Task: estimate the LDA on r2SCAN+rVV10 geometries result for a (110)-cut slab of alpha-PbO$_2$-type TiO$_2$ (Pbcn) with 4 cationic layers and vacuum on both sides (indexed on a 4.5 × 5.5 × 4.9 Å cell, with 3 H2O taken up on each face per 35 Å² cell) (remark: not checked against measurements; these methods wrongly put other TiO2 phases below rutile).
Answer: energy relative to the bulk rutile (P42/mnm) phase and free H2O at 0 K -229.9 meV per cation and energy of the crystal that it was cut from relative to the bulk rutile (P42/mnm) phase -28.2 meV per cation